DFT results

Within PBEsol+DMFT, a gold atom occupying a nickel lattice site in intermetallic Pt₇Ni₂ (space group P3̄1m, trigonal) (1 of 6 replaced) is found to have a max. long-lived d moment (PM state) of 0.606 Bohr magnetons and a largest instantaneous d-shell moment m_inst of 1.075 Bohr magnetons.